crystal  system  theory  remark  result
amorphous In-Ga-Zn-O (In:Ga:Zn = 2:1:1)  Zn atom (bonded to 4 O; 3.17 Å from the defect) at an O vacancy holding one H (charge +1; as H on metal; the missing O was bonded to 1 In and 2 Ga; nearest metals Ga at 1.8 Å, In at 2.0 Å, Ga at 2.7 Å, Zn at 3.2 Å and In at 3.3 Å)  LAK on r²SCAN geometries  such values missed their lab check; a learned potential made the glass; the sign means little, as η is near 1  ⁶⁷Zn quadrupolar coupling constant C_Q 26.0 MHz
5-layer stack of WS2 in AbA CaC AbA BcB CaC stacking  sites lettered from the bottom, anions in capitals  rev-vdW-DF2 with spin-orbit coupling  not checked against measurements  calculated Eg 0.9 eV
amorphous InGaZnO₄  O atom (bonded to 1 In and 3 Zn; 2.77 Å from the defect) at an O vacancy holding two H (charge 0; as one H on metal and a hydroxyl; the missing O was bonded to 3 In; nearest metals In at 2.0 Å, In at 2.1 Å, In at 2.3 Å, Zn at 3.0 Å and Zn at 3.2 Å)  r2SCAN  such values missed their lab check; a learned potential made the glass; it may ionize in a larger cell; includes a lasting rearrangement of the glass  ¹⁷O quadrupole coupling constant (C_Q) -1.38 MHz; quadrupole asymmetry parameter η 0.27
amorphous In-Ga-Zn-O (In:Ga:Zn = 5:1:3)  In atom (bonded to 5 O at 2.08 to 2.17 Å), defect-free, quenched sample 2  r2SCAN  such values missed their lab check, which had only other elements; a learned potential made the glass; the sign means little, as η is near 1  ¹¹⁵In quadrupolar coupling constant C_Q -216 MHz; quadrupole asymmetry parameter η 1
β-gallium oxide  Sb(Ga), octahedral Ga site, charge +2, no free-carrier scattering, 1e20 defects/cm³, averaged over directions  HSE06 (partly with r²SCAN force constants) + T-matrix and Boltzmann transport  the same calculation in r2SCAN missed its lab check on dopants that give free carriers; the defect's scattering is probably a little low  phonon thermal conductivity at 300 K with defect-induced force-constant changes but no mass difference 15.1 W m-1 K-1
amorphous In-Ga-Zn-O (In:Ga:Zn = 2:2:1)  In atom (bonded to 5 O at 2.06 to 2.18 Å), defect-free, quenched sample 2  r²SCAN with semicore states  such values missed their lab check, which had only other elements; a learned potential made the glass; the sign means little, as η is near 1  ¹¹⁵In quadrupolar coupling constant C_Q 216 MHz
wurtzite-phase Al₀.₈₆Sc₀.₁₄N(0001) layer between two molybdenum (111) contacts held at the same potential  8 cation planes thick, ordered alloy with zigzag chains of the rarer cation, bcc Mo strained to fit the film, abrupt single-domain model, planes counted from the interface that the polarization points away from  r²SCAN+rVV10  not checked against measurements; the electrode is strained by up to 5.8%  layer-resolved density of states at EF for cation layer 7 0.0044 per eV per cation; layer-resolved density of states at EF for cation layer 8 0.040 per eV per cation
amorphous SiO2 with 4.1 OH per nm²  reaction O-H* + O-AlMeCl* → (O)2AlCl* + CH4 (later ligand exchange; following O-H* + AlMe2Cl → O-AlMeCl* + CH4; the grafted Al is bonded to one O and one OH of the surface), 1.45 nm² cell  transition-state theory on RPBE//r²SCAN+rVV10  r2SCAN+rVV10 missed its lab check on barriers; one patch of a glass that a learned potential made  base-10 logarithm of the barrier-crossing rate constant in s⁻¹ at 100 °C -3.3; base-10 logarithm of the barrier-crossing rate constant in s⁻¹ at 200 °C 0.1; base-10 logarithm of the barrier-crossing rate constant in s⁻¹ at 300 °C 2.4; base-10 logarithm of the barrier-crossing rate constant in s⁻¹ at 400 °C 4.0
NdLuO₃ in the ilmenite (FeTiO3-type) structure  stress-free, space group R-3  r²SCAN+rVV10  not checked against measurements; the ilmenite-type cell's phonons weren't tested  average distance from Nd to its bonded neighbors 2.380 angstrom; Nd-site ECoN 5.8; average distance from Lu to its bonded neighbors 2.215 angstrom; Lu-site ECoN 5.9
aqueous-phase Si–C scission by HF₂⁻ in the SiF₃-CH(SiH₃)₂ cluster model of SiC or SiCO  3 further explicit waters, etchant at 1 mol/L, associative path  PBE0-D3(BJ)/SMD//B3LYP-D4  this method missed its lab check  Gibbs energy change ΔG for forming the prereaction complex from the separated reactants at 25 °C 28.0 kJ mol⁻¹; relative Gibbs energy of TS1 (Si-F formation, 25 °C, separated reactants taken as zero) 35.4 kJ mol⁻¹; G_rel of the 1st intermediate (adduct, T = 25 °C, referenced to separated reactants) -4.2 kJ mol⁻¹; Gibbs free energy of TS2 (Si–F bond formation with H transfer) relative to the separated reactants at 25 °C 29.0 kJ mol⁻¹; Gibbs free energy of the second intermediate (adduct) relative to the separated reactants at 25 °C 22.0 kJ mol⁻¹; Gibbs energy of the third transition state relative to the separated reactants (Si-C breaks and 3 H transfers, 25 °C) 102.2 kJ/mol
gaseous ReF4  name: rhenium tetrafluoride  binary-encounter-Bethe (BEB) theory on Hartree-Fock orbitals with an ωB97M-V threshold  not checked against measurements; Hartree-Fock's electronic state may differ from DFT's  peak total electron-impact ionisation cross-section 7.64 Å²; electron ionization (EI) cross-section peak energy 118 eV
amorphous In-Ga-Zn-O (In:Ga:Zn = 3:1:1)  O atom (bonded to 2 In and 1 Zn; 3.28 Å from the defect) at interstitial H (charge +1; as a hydroxyl; nearest metals Ga at 2.6 Å, In at 2.6 Å, In at 2.6 Å, In at 3.0 Å and Zn at 3.2 Å)  HSE06 on r²SCAN geometries  such values missed their lab check; a learned potential made the glass  ¹⁷O quadrupole coupling constant (C_Q) 4.72 MHz
beta-silicon nitride  Si(N)–Oᵢ, charge 0, spin 1/2, on the N site with 3 Si at a mean 1.74 Å, about C1 symmetry, nucleus: Si with 1 N at 2.07 Å and 1 Si at 2.27 Å, part of the defect and with the most spin  DD-PBE0 on HSE06 geometries  this charge is never the stable one; the isotropic part lacks core polarization  Fermi-contact hyperfine coupling a for silicon-29 21.3 MHz; b(²⁹Si) (A∥ = a + 2b) -85.5 MHz
isolated neutral Ga–I diatomic system  lowest electronic state found  scalar-relativistic r²SCAN  -  energy of the next electron configuration found above the lowest at 0.45 Å separation 0.13 eV; energy of the next electron configuration found above the lowest at 0.5 Å separation 0.74 eV; energy of the next electron configuration found above the lowest at 0.6 Å separation 0.05 eV; energy of the next electron configuration found above the lowest at 0.7 Å separation 0.02 eV; energy of the next electron configuration found above the lowest at 0.8 Å separation 0.43 eV; energy of the next electron configuration found above the lowest at 0.9 Å separation 0.80 eV
GaCl⁺ formation from gaseous GaClBr⁺ by neutral loss of Br  -  ωB97M-V//ωB97X-D3(BJ)  not checked against measurements  dissociation energy D_0 3.32 eV
a-In-W-O with an In:W atomic ratio of 14:1  -  TASK  a learned potential made the glass; not checked against measurements  mean conduction-band effective mass 0.277 m0
Cu₂O(100) model of the Cu native oxide, with 5.6 bridging OH sites per nm²  reaction HfCp2Cl2 → Hf(C5H5)2Cl* + Cl* (HfCp2Cl2 = dichlorobis(cyclopentadienyl)hafnium), 1.43 nm² cell  r²SCAN+rVV10  -  Bader charge of the reacting Cu atom at the transition state 0.62 e; Bader charge of the reacting O atom at the transition state -1.24 e; Bader charge of the reacting Hf atom at the transition state 2.30 e; Bader charge of the reacting Cl atom at the transition state -0.74 e
gaseous SnOI⁺  rearranged, cation of: iodooxotin  ωB97M-V//ωB97X-D3(BJ)  -  ground-state spin multiplicity (2S + 1) 1
bimolecular gas-phase abstraction step H + MoF₅ → MoF₄ + HF  -  ωB97X-D3(BJ)  -  d(Mo-F) for the reacting bond of reactant 1 1.81 angstrom; BO_Mayer(Mo–F) of the reacting bond in reactant 1 0.96; first reactant's Hirshfeld charge on molybdenum 1.08 e
reaction Rh(C2H4)2(Cp)* → Rh(C2H4)(Cp)* + C2H4* on Rh(111) precovered with 5.7 NH per nm²  1.57 nm² cell  r²SCAN+rVV10//rev-vdW-DF2  the same calculation in rev-vdW-DF2 missed its lab check on clean surfaces' barriers; the slab's lower magnetic state isn't used; it binds differently on the clean surface  transition-state energy relative to that on the clean surface, both referenced to the gas phase 0.82 eV
gaseous ZnCl(NSi2H6)  name: chloro(disilylamido)zinc  PBE0-D3(BJ)//ωB97X-D3(BJ)  not checked against measurements  ionization energy without geometry relaxation 9.43 eV; AIE 9.00 eV; adiabatic electron affinity (EA_a) 1.07 eV; VDE of the anion 2.47 eV
HNEtMe adsorbed on bare cubic TaN(100), distorted  coverage 0.65 per nm², intact  r²SCAN+rVV10  the thin slab distorts; the surface is metastable, as it has a lower form  surface deformation energy 0.13 eV; E_def(adsorbate) 0.13 eV; adsorbate-surface interaction energy E_int at the adsorbed geometry -1.86 eV; non-local van der Waals contribution to the adsorption energy -0.47 eV
Re(0001) at a terrace loading of 1.0 F/nm²  etch step *ReF3 + *F → ReF4(g) (the Re is an adatom, and takes F from the terrace), 1.05 nm² cell  transition-state theory on r²SCAN+rVV10  not checked against measurements; a higher saddle may lie on the way; the products lie above the transition state  log10 of the first-order rate constant k (s⁻¹) for crossing the barrier at 25 °C -2.3; log10 of the first-order rate constant k (s⁻¹) for crossing the barrier at 250 °C 4.2; log10 of the first-order rate constant k (s⁻¹) for crossing the barrier at 600 °C 7.7
Mo (110), bare  inhibitor layer of diethyl sulfide (bound by Et2S → C2H5S* + C2H5*), 1.54 nm² cell  r²SCAN+rVV10  this method missed its lab check on layers' densities and losses  saturated surface coverage, with filling stopped when sites run out or the energy gain per further molecule is more than 2.1 eV below that of the first 2.6 molecules per nm²
the reaction Mo(CH3C(CH2)(CH3)N)((CH3)3CN)* → Mo((CH3)3CN)* + CH3C(CH2)(CH3)N* on Si-terminated hexagonal MoSi2(10-11)  -  harmonic transition-state theory on optB88-vdW//rev-vdW-DF2  the same calculation in rev-vdW-DF2 missed its lab check on barriers; the saddle has no imaginary mode on a rigid slab  log10(kf/s⁻¹) at 200 °C 0.9; log10(kf/s⁻¹) at 300 °C 3.1; log10(kf/s⁻¹) at 400 °C 4.6; log10 of the reverse reaction rate per site in s⁻¹ at unit coverages and 300 °C 3.9
Cu (111), bare  reaction HfCp(NMe2)3 → Hf(C5H5)(NMe2)2* + NMe2* (HfCp(NMe2)3 = (cyclopentadienyl)tris(dimethylamido)hafnium) at a full inhibitor layer of 3-hexyne (bound by hexyne → C6H9* + ½ H2; 2.7 per nm²), less one molecule per cell,, 1.48 nm² cell  rev-vdW-DF2//r²SCAN+rVV10  not checked against measurements; the inhibitors move aside, over an unknown barrier  ΔE_rxn (separated reactants → adsorbed products) 1.04 eV
amorphous In-Ga oxide (In:Ga = 3:1)  O atom (neighbours Ga at 1.84 Å (which has 4 O), In at 2.10 Å (6 O), In at 2.17 Å (6 O); 2.51 Å from the defect) at an O vacancy (charge 0; the missing O was bonded to 1 In and 2 Ga; nearest metals Ga at 1.5 Å, In at 1.9 Å, Ga at 2.4 Å, Ga at 2.7 Å and Ga at 3.5 Å)  LAK with a full core hole on r²SCAN geometries  such values missed their lab check; a learned potential made the glass  O K-edge absorption onset shift relative to the same atom without the defect -0.40 eV; ΔE_centroid (O K-edge XAS, relative to the same atom without the defect) -0.33 eV
bare (0001)-oriented ruthenium surface  surface Ru atom (bonded to 9 Ru, and to I of the adsorbate; level with the adsorbate-free surface's top heavy atom) beside intact adsorbed HI, coverage 0.99 per nm²  RPBE ΔSCF on r²SCAN+rVV10 geometries  its lab check passed, but had no case like this; at best metastable, as a reacted form is lower  EB(Ru 3d5/2) (EF = 0, calibrated to one experimental line) 279.71 eV; XPS chemical shift of Ru 3d5/2 from the substrate component -0.29 eV
gas-phase reaction Te(OtBu)2 → Te(OtBu) + OtBu  -  a collision-limit estimate on r²SCAN-D4//PBE0-D3(BJ)  not checked against measurements  upper limit of log10 k∞ (k∞ in s⁻¹) at 200 °C -4.6; upper limit of log10 k∞ (k∞ in s⁻¹) at 300 °C -0.3; upper limit of log10 k∞ (k∞ in s⁻¹) at 400 °C 2.8
H* + TaH₂* → H₂* + TaH* on Si-terminated TaSi₂(10-12)  -  harmonic transition-state theory on r²SCAN+rVV10//rev-vdW-DF2  the same calculation in rev-vdW-DF2 missed its lab check on barriers; the surface itself rearranges  log10 of the forward rate constant in s⁻¹ at 200 °C, per site at unit coverages 1.2; log10 of the forward rate constant in s⁻¹ at 300 °C, per site at unit coverages 3.5; log10 of the forward rate constant in s⁻¹ at 400 °C, per site at unit coverages 5.1; log10 of the reverse reaction rate per site in s⁻¹ at unit coverages and 300 °C 8.9
gaseous GeMeBr2  name: dibromo(methyl)germanium  B2GP-PLYP-D3(BJ)//ωB97X-D3(BJ)  not checked against measurements  ionization energy without geometry relaxation 8.43 eV; AIE 7.43 eV; EA_v 2.08 eV; adiabatic electron affinity (EA_a) 2.94 eV; VDE of the anion 3.51 eV
reaction SiH2I2* → SiHI2* + H* on Si-terminated CoSi2(111) precovered with 4.0 (Cp) per nm²  1.49 nm² cell  r²SCAN+rVV10//rev-vdW-DF2  the same calculation in rev-vdW-DF2 missed its lab check on clean surfaces' barriers; the clean surface's cell may differ in width; the clean surface's value is doubtful  transition-state energy relative to that on the clean surface, both referenced to the gas phase 0.64 eV